1. Mg5MnCl12 in #12: r2SCAN+U+rVV10 electron mass (along b) 3.6 m_e, electron mass (along a) 3.6 m_e